Computed values

Crystal & Space group & System & Method & Remark & Result \\
\hline
AgHg2AlTe4 & I-42m & holes & HSE06+SOC & - & highest power factor over relaxation time (300 K) 6.0 ×10¹⁰ W/(m K² s); highest power factor over relaxation time (600 K) 17 ×10¹⁰ W/(m K² s); highest power factor over relaxation time (900 K) 31 ×10¹⁰ W/(m K² s) \\
Hf₂ZrNi₄Sb₄ & #121 & negative charge carriers (e⁻) & HSE06+SOC & - & highest power factor over relaxation time (300 K) 12 ×10¹⁰ W/(m K² s); highest power factor over relaxation time (600 K) 37 ×10¹⁰ W/(m K² s); highest power factor over relaxation time (900 K) 69 ×10¹⁰ W/(m K² s) \\
K₃Cu₃As₂ & #166 & negative charge carriers (e⁻) & r2SCAN+SOC & - & highest power factor over relaxation time (300 K) 16 ×10¹⁰ W/(m K² s); highest power factor over relaxation time (600 K) 44 ×10¹⁰ W/(m K² s); highest power factor over relaxation time (900 K) 73 ×10¹⁰ W/(m K² s) \\
YWN3 & Ama2 & holes & r2SCAN+SOC & - & highest power factor over relaxation time (300 K) 31 ×10¹⁰ W/(m K² s); highest power factor over relaxation time (600 K) 47 ×10¹⁰ W/(m K² s); highest power factor over relaxation time (900 K) 51 ×10¹⁰ W/(m K² s) \\
Zn₆VO₄(PO₄)₃ & #1 & p-type conduction & r2SCAN+SOC & The holes are so heavy that they may hop rather than move in bands, which the calculation assumes & highest power factor over relaxation time (300 K) 7.0 ×10¹⁰ W/(m K² s); highest power factor over relaxation time (600 K) 8.4 ×10¹⁰ W/(m K² s); highest power factor over relaxation time (900 K) 8.2 ×10¹⁰ W/(m K² s) \\
Sr₂Nb₂O₇ & #12 & p-type conduction & HSE06+SOC & - & highest power factor over relaxation time (300 K) 8.8 ×10¹⁰ W/(m K² s); highest power factor over relaxation time (600 K) 18 ×10¹⁰ W/(m K² s); highest power factor over relaxation time (900 K) 23 ×10¹⁰ W/(m K² s) \\
Cs₂Pd₃Se₄ & #69 & negative charge carriers (e⁻) & HSE06+SOC & - & highest power factor over relaxation time (300 K) 22 ×10¹⁰ W/(m K² s); highest power factor over relaxation time (600 K) 40 ×10¹⁰ W/(m K² s); highest power factor over relaxation time (900 K) 46 ×10¹⁰ W/(m K² s) \\
Cs2PtI6 & Fm-3m & holes & r2SCAN+SOC & The undoped crystal's own electrons and holes change the coefficient by 10 μV/K or more up to 10¹⁹ per cm³ at 600 K and up to 10²⁰ at 900 K, and the second set's often at heavier doping and lower temperature too. Those values, of which some even have their sign reversed, hang on the gap, and on giving electrons and holes the same relaxation time. r2SCAN usually makes a gap too narrow. HSE06 gives these bands a gap of 1.04 eV & highest power factor over relaxation time (with a coefficient of at least 100 microvolt per K, 300 K) 11 ×10¹⁰ W/(m K² s) \\
Pt₂Ge₃ & #62 & negative charge carriers (e⁻) & r2SCAN+SOC & The undoped crystal's own electrons and holes change the coefficient by 10 μV/K or more up to 10²¹ per cm³ at 300 K, up to 10²¹ at 600 K and up to 10²¹ at 900 K, and the second set's often at heavier doping and lower temperature too. Those values hang on the overlap, and on giving electrons and holes the same relaxation time & highest power factor over relaxation time (300 K) 0.43 ×10¹⁰ W/(m K² s); highest power factor over relaxation time (600 K) 0.70 ×10¹⁰ W/(m K² s); highest power factor over relaxation time (900 K) 0.70 ×10¹⁰ W/(m K² s) \\
Cu₂SiS₃ & #44 & negative charge carriers (e⁻) & r2SCAN+SOC & The undoped crystal's own electrons and holes change the coefficient by 10 μV/K or more up to 10¹⁹ per cm³ at 600 K and up to 10²⁰ at 900 K, and the second set's often at heavier doping and lower temperature too. Those values hang on the gap, and on giving electrons and holes the same relaxation time. r2SCAN usually makes a gap too narrow. HSE06 gives these bands a gap of 1.14 eV & highest power factor over relaxation time (with a coefficient of at least 100 microvolt per K, 600 K) 31 ×10¹⁰ W/(m K² s) \\
InGeSe₃ & #162 & negative charge carriers (e⁻) & r2SCAN+SOC & - & highest power factor over relaxation time (300 K) 1.5 ×10¹⁰ W/(m K² s); highest power factor over relaxation time (600 K) 4.6 ×10¹⁰ W/(m K² s); highest power factor over relaxation time (900 K) 14 ×10¹⁰ W/(m K² s) \\
Zn₂Sn₃O₈ & #12 & negative charge carriers (e⁻) & HSE06+SOC & - & highest power factor over relaxation time (300 K) 2.1 ×10¹⁰ W/(m K² s); highest power factor over relaxation time (600 K) 5.9 ×10¹⁰ W/(m K² s); highest power factor over relaxation time (900 K) 11 ×10¹⁰ W/(m K² s) \\
CaAu₂F₁₂ & #115 & p-type conduction & r2SCAN+SOC & - & highest power factor over relaxation time (300 K) 9.8 ×10¹⁰ W/(m K² s); highest power factor over relaxation time (600 K) 14 ×10¹⁰ W/(m K² s); highest power factor over relaxation time (900 K) 13 ×10¹⁰ W/(m K² s) \\
ErCuPb & #186 & p-type conduction & r2SCAN+SOC & The undoped crystal's own electrons and holes change the coefficient by 10 μV/K or more up to 10²⁰ per cm³ at 300 K, up to 10²¹ at 600 K and up to 10²¹ at 900 K, and the second set's often at heavier doping and lower temperature too. Those values, of which some even have their sign reversed, hang on the overlap, and on giving electrons and holes the same relaxation time. r2SCAN can close a real gap. In the DFT code and without spin-orbit coupling, HSE06 gives these bands no gap & highest power factor over relaxation time (300 K) 0.17 ×10¹⁰ W/(m K² s); highest power factor over relaxation time (600 K) 0.29 ×10¹⁰ W/(m K² s); highest power factor over relaxation time (900 K) 0.34 ×10¹⁰ W/(m K² s) \\
BeZnGe₂As₄ & #82 & p-type conduction & r2SCAN+SOC & The undoped crystal's own electrons and holes change the coefficient by 10 μV/K or more up to 10¹⁸ per cm³ at 900 K, and the second set's often at heavier doping and lower temperature too. Those values hang on the gap, and on giving electrons and holes the same relaxation time. r2SCAN usually makes a gap too narrow. HSE06 gives these bands a gap of 1.20 eV & highest power factor over relaxation time (300 K) 8.4 ×10¹⁰ W/(m K² s); highest power factor over relaxation time (600 K) 30 ×10¹⁰ W/(m K² s); highest power factor over relaxation time (900 K) 61 ×10¹⁰ W/(m K² s) \\
downeyite (SeO₂) & - & negative charge carriers (e⁻) & HSE06+SOC & - & highest power factor over relaxation time (300 K) 10 ×10¹⁰ W/(m K² s); highest power factor over relaxation time (600 K) 20 ×10¹⁰ W/(m K² s); highest power factor over relaxation time (900 K) 29 ×10¹⁰ W/(m K² s) \\
InP₃O₉ & #9 & p-type conduction & HSE06+SOC & The holes are so heavy that they may hop rather than move in bands, which the calculation assumes & highest power factor over relaxation time (300 K) 5.3 ×10¹⁰ W/(m K² s); highest power factor over relaxation time (600 K) 6.1 ×10¹⁰ W/(m K² s); highest power factor over relaxation time (900 K) 6.2 ×10¹⁰ W/(m K² s) \\
MgZn3S4 & I-42m & holes & HSE06+SOC & - & highest power factor over relaxation time (300 K) 17 ×10¹⁰ W/(m K² s); highest power factor over relaxation time (600 K) 52 ×10¹⁰ W/(m K² s); highest power factor over relaxation time (900 K) 87 ×10¹⁰ W/(m K² s) \\
ordered Mg₀.₂₅Cd₀.₇₅S & #215 & p-type conduction & HSE06+SOC & - & highest power factor over relaxation time (300 K) 19 ×10¹⁰ W/(m K² s); highest power factor over relaxation time (600 K) 54 ×10¹⁰ W/(m K² s); highest power factor over relaxation time (900 K) 85 ×10¹⁰ W/(m K² s) \\
InSiTe₃ & #12 & p-type conduction & HSE06+SOC & - & highest power factor over relaxation time (300 K) 9.3 ×10¹⁰ W/(m K² s); highest power factor over relaxation time (600 K) 22 ×10¹⁰ W/(m K² s); highest power factor over relaxation time (900 K) 30 ×10¹⁰ W/(m K² s) \\
PrPt₃B & #99 & negative charge carriers (e⁻) & r2SCAN+SOC & The undoped crystal's own electrons and holes change the coefficient by 10 μV/K or more up to 10²⁰ per cm³ at 300 K, up to 10²¹ at 600 K and up to 10²¹ at 900 K, and the second set's often at heavier doping and lower temperature too. Those values hang on the overlap, and on giving electrons and holes the same relaxation time. r2SCAN can close a real gap. In the DFT code and without spin-orbit coupling, HSE06 gives these bands no gap & highest power factor over relaxation time (300 K) 0.29 ×10¹⁰ W/(m K² s); highest power factor over relaxation time (600 K) 1.0 ×10¹⁰ W/(m K² s); highest power factor over relaxation time (900 K) 1.7 ×10¹⁰ W/(m K² s) \\
PdSi3P2 & P1 & holes & HSE06+SOC & - & highest power factor over relaxation time (300 K) 13 ×10¹⁰ W/(m K² s); highest power factor over relaxation time (600 K) 32 ×10¹⁰ W/(m K² s); highest power factor over relaxation time (900 K) 53 ×10¹⁰ W/(m K² s) \\
YN & P63/mmc & electrons & HSE06+SOC & - & highest power factor over relaxation time (300 K) 5.8 ×10¹⁰ W/(m K² s); highest power factor over relaxation time (600 K) 16 ×10¹⁰ W/(m K² s); highest power factor over relaxation time (900 K) 29 ×10¹⁰ W/(m K² s) \\
LaYO₂Te & #107 & p-type conduction & r2SCAN+SOC & - & highest power factor over relaxation time (300 K) 47 ×10¹⁰ W/(m K² s); highest power factor over relaxation time (600 K) 93 ×10¹⁰ W/(m K² s); highest power factor over relaxation time (900 K) 130 ×10¹⁰ W/(m K² s) \\